a parallel bilayer of CdI2-type ZnI2 sliding from AbC AbC to AbC BcA stacking (site letters run upward through the stack, cations lowercase and anions uppercase) was studied in rev-vdW-DF2 (remark: not checked against measurements; sensitive to the choice of valence shells), where its interlayer binding energy per unit area in AbC AbC stacking equals 14.05 meV/Å², its interlayer slip barrier from AbC AbC stacking equals 17.77 meV per unit cell, its sliding barrier per unit area out of AbC AbC stacking equals 1.257 meV/Å², its sliding barrier relative to AbC BcA stacking equals 11.89 meV per unit cell and its peak interlayer shear stress out of AbC AbC stacking equals 242 MPa.
An ordered monolayer of the phosphonic acid C12H27O3P (R-PO(OH)2 → RPO3H* + ½ H2, R = dodecyl) on bare Nb(110) surface (surface density 5.21 molecules per nm², 2 in each cell) was studied in optB88-vdW on rev-vdW-DF2 geometries (remark: this kind of calculation missed its lab check; such changes were mostly too negative; noisy by about 0.05 eV), where its coating-induced work function change equals -2.35 eV.
Within HSE06 (partly with r2SCAN force constants) + T-matrix and Boltzmann transport, the Pb<sub>Ga</sub> defect in alpha-GaN (q = -1, w/o free-carrier scattering, directional avg.) (remark: the same calculation in r2SCAN missed its lab check on dopants that give free carriers; the defect's scattering is probably a little low) is found to have a lattice thermal conductivity κ<sub>L</sub> (300 K, 1e17 defects/cm³) of 236 W m⁻¹ K⁻¹, a 300 K lattice thermal conductivity at a defect density of 1E18 cm-3 of 221 W m⁻¹ K⁻¹, a κ<sub>L</sub> at 300 K with 1 × 10¹⁹ defects/cm³ of 169 W m⁻¹ K⁻¹ and a lattice heat conductivity for 1 × 10²⁰ defects per cubic centimetre at 300 K of 76.6 W m⁻¹ K⁻¹.
A C atom (bonded to H, 2 C and Ga; one of 3 alike) of intact adsorbed Ga(iPr)3 on α-cristobalite SiO2(101) with 4.9 single silanols per nm² (coverage 0.61 per nm²) was studied in PBEsol ΔSCF on r2SCAN+rVV10 geometries (remark: its lab check passed, but had no case like this), where its C 1s BE (vs. E<sub>vac</sub> of the adsorbate-free surface, one-point calibration to experiment) equals 288.92 eV.
The reaction Ni* + 2 F* + 2 HNMe2(g) → Ni vacancy + Ni(NMe2)2(g) + 2 HF(g) at a top Ni atom (originally bonded to 5 F) on NiF<sub>2</sub> (110) (cell area 1.20 nm²) was studied in r2SCAN+rVV10 (remark: this method missed its lab check on which materials etch; its electronic state is in doubt), where its overall ΔE per removed atom equals 6.20 eV.
Within hybrid DFT (HSE06), a nearest-neighbor Al<sub>Ga</sub>–Mg<sub>Ga</sub> pair in β-Ga<sub>2</sub>O<sub>3</sub> (C2/m) (lowest-energy structure taken separately for each charge) (remark: the supercell may bias an open shell's anisotropy; not checked against measurements) is found to have a change in formation energy per unit tensile biaxial strain in the (001) plane for charge state +1 with the Fermi level at the valence band maximum of -17 meV/% and a first derivative of the defect formation energy with respect to tensile strain, [100] uniaxial stress, q = +1, Fermi level pinned at the top of the valence band of 4 meV/%.
Within PW6B95-D3(BJ)//ωB97X-D3(BJ), the encounter complex for gas-phase conversion of InH<sub>2</sub>(CH<sub>3</sub>) and BH<sub>3</sub> into InH<sub>3</sub> and BH<sub>2</sub>CH<sub>3</sub> by ligand exchange (S = 0) (remark: not checked against measurements) is found to have an enthalpy change from the free reactants at 298 K of -146.0 kJ mol⁻¹.
Within harmonic transition-state theory on optB88-vdW//rev-vdW-DF2, the reaction HfH(cyclo[CCHCHCHCH])Cp(NH)* → HfH(cyclo[CCHCHCHCH])(Cp)* + NH* on Hf/N-terminated HfN(100) (remark: the same calculation in rev-vdW-DF2 missed its lab check on barriers) is found to have a decadic logarithm of the forward rate coefficient in s⁻¹ at 200 °C of -4.3, a decadic logarithm of the forward rate coefficient in s⁻¹ at 300 °C of -1.4, a decadic logarithm of the forward rate coefficient in s⁻¹ at 400 °C of 0.7 and a log10 of the reverse rate constant in s⁻¹ at 300 °C, per site at unit coverages of 12.9.
The recoil ejection of HfCl from the surface of rearranged form of bare monoclinic HfO2(001), then modified (O replaced by 2 Cl: 5.7 per nm²) (kick along the outward normal to the group HfCl as a whole, which has 2 Hf-O and 3 Hf-Cl bonds to the surface and whose Hf lies 2.26 Å below the highest atom, 1.06 nm² cell at 0 K) was studied in r2SCAN molecular dynamics (remark: not checked against measurements; may be off, as the trajectory didn't conserve energy well; the threshold for a recoil of one of its atoms alone could be quite different), where its ejection threshold energy, Hf leaving as HfCl<sub>2</sub>O equals 10.2 eV.
Within transition-state theory with Eckart tunneling on ωB97M-V//ωB97X-D3(BJ) (ωB97X-V for some structures), the gas-phase reaction RuO(NH<sub>2</sub>)<sub>2</sub>F<sub>2</sub> + NH<sub>3</sub> → RuO(NH<sub>2</sub>)<sub>3</sub>F + HF (remark: this method missed its lab check on rates) is found to have a high-pressure-limit log₁₀(reaction efficiency per collision) at 100 °C of -9.2, a high-pressure-limit log₁₀(reaction efficiency per collision) at 200 °C of -8.3, a high-pressure-limit log₁₀(reaction efficiency per collision) at 300 °C of -7.7 and a high-pressure-limit log₁₀(reaction efficiency per collision) at 400 °C of -7.2.
Within r2SCAN+rVV10, bismuth cluster (n = 5) on a monolayer MoTe<sub>2</sub> support (lowest-energy non-flat-lying structure) is found to have a closest Bi···Bi contact within the cluster of 2.98 angstrom, a shortest distance to a surface Te atom of 3.59 angstrom, a Bader net charge on the supported cluster (positive = electron-deficient) of 0.18 e, a net spin magnetisation of the cluster by Hirshfeld partitioning of 0.7 μB and an adhesion energy from a single-point free-cluster reference at the supported geometry (positive if bound) of 1.02 eV.
A nearest-neighbor Al<sub>Zr</sub>–C<sub>O</sub> pair in monoclinic ZrO<sub>2</sub> (P2<sub>1</sub>/c) (charge 0, spin 1/2, on the O site with 3 Zr at a mean 2.09 Å, about C1 symmetry, nucleus: Zr with 7 O at 2.06 to 2.29 Å and 1 C at 2.78 Å, 2.78 Å from the atom with the most spin) was studied in r2SCAN on HSE06 geometries (remark: this charge is never the stable one; the isotropic part lacks core polarization; in a test radical the isotropic part was over 25% off the all-electron value), where its Zr-91 spin-dipolar hyperfine constant A<sub>dip</sub> (A∥ = A<sub>iso</sub> + 2A_dip) equals -2.50 MHz.